Calculated properties

[r2SCAN] GaZn2MgN3 (space group R3m, no. 160): modulus of elasticity in shear = 64 GPa, Young's modulus E = 167 GPa
[r2SCAN] Pd4Fe3W (space group I4/mmm, no. 139): modulus of elasticity in shear = 92 GPa, Young's modulus E = 238 GPa
[r2SCAN+U] Li6Mn2O5F3 (space group C2/m): modulus of elasticity in shear = 75 GPa, Young's modulus E = 182 GPa
[r2SCAN] Fe4Ti3Ge (space group Im-3m, no. 229): modulus of elasticity in shear = 131 GPa, Young's modulus E = 327 GPa
[r2SCAN+rVV10] In5Tl6AuRb6Cs2 (space group R-3, no. 148): modulus of elasticity in shear = 9 GPa, Young's modulus E = 22 GPa
[r2SCAN+U+rVV10] delafossite copper(I) ferrite (space group R-3m, no. 166): modulus of elasticity in shear = 52 GPa, Young's modulus E = 141 GPa
[r2SCAN] BeMg2SiBPN6 (space group P1, no. 1): modulus of elasticity in shear = 145 GPa, Young's modulus E = 358 GPa
[r2SCAN] antifluorite Be2Si: modulus of elasticity in shear = 59.8 GPa, Young's modulus E = 150 GPa
[r2SCAN] LiNbO3-type lithium osmate (space group R3c, no. 161): modulus of elasticity in shear = 101 GPa, Young's modulus E = 253 GPa
[r2SCAN] ThC (space group R-3m): modulus of elasticity in shear = 56 GPa, Young's modulus E = 148 GPa
[r2SCAN] Nb3RuO10 (space group I4/mmm, no. 139): modulus of elasticity in shear = 68 GPa, Young's modulus E = 181 GPa
[r2SCAN] Cr4NaN4 (space group I4/m, no. 87): modulus of elasticity in shear = 61 GPa, Young's modulus E = 155 GPa